Calculated properties

When Ti on the Si site next to the O interstitial (Ti(Si)–O(i)) in 4H-silicon carbide (4H polytype, charge 0, Cs symmetry, local vibrational mode: the highest of 2, an asymmetric C-O-Si stretch) is calculated with r2SCAN (remark: the structure may be metastable in r2SCAN), the change in harmonic vibrational frequency upon ¹⁸O labeling of the ¹⁶O atom of the defect is -38.0 cm-1 and the ¹²C→¹³C isotope shift of the harmonic frequency for one C atom 1.40 Å from the defect's O is -17.4 cm-1. When N on the O site next to the H interstitial (N(O)–H(i)) in ferroelectric orthorhombic hafnia (charge 0, at a 3-fold site of O, C1 symmetry, local vibrational mode: the highest of 3, mainly a stretch of N-H) is calculated with r2SCAN, the H→D isotope shift of the defect's harmonic vibrational frequency is -931.4 cm-1, the ν(H)/ν(D) (harmonic, H → D at the defect) is 1.373 and the change in harmonic vibrational frequency on ¹⁵N labelling of the ¹⁴N atom of the defect is -6.8 cm-1. When Li on the Zn site next to the H interstitial (Li(Zn)–H(i)) in InGaZnO4 (IGZO) (space group P2/m, monoclinic) (Ga and Zn ordered in rows, charge 0, C1 symmetry, local vibrational mode: the 2nd highest of 3, a bend or wag of H across its bond to O) is calculated with r2SCAN, the H→D isotope shift of the defect's harmonic vibrational frequency is -332.2 cm-1, the ν(H)/ν(D) (harmonic, H → D at the defect) is 1.372 and the harmonic frequency shift on replacing the defect's ⁷Li with ⁶Li is 3.2 cm-1. We ran r2SCAN on N at a substitutional site next to a monovacancy (N(Si)–V(Si)) in diamond cubic silicon (space group Fd-3m, cubic) (charge +1, C3v symmetry, local vibrational mode: the only one, 2-fold degenerate) and found that its change in harmonic vibrational frequency on ¹⁵N labelling of the ¹⁴N atom of the defect is -17.7 cm-1. We ran r2SCAN on Be on the Ga site next to the H interstitial (Be(Ga)–H(i)) in α-gallium(III) nitride (charge 0, C3v symmetry, local vibrational mode: the 2nd highest of 5, shared by the defect's H and Be, 2-fold degenerate) and found that its H→D isotope shift of the defect's harmonic vibrational frequency is -34.0 cm-1 and its ν(H)/ν(D) (harmonic, H → D at the defect) is 1.043.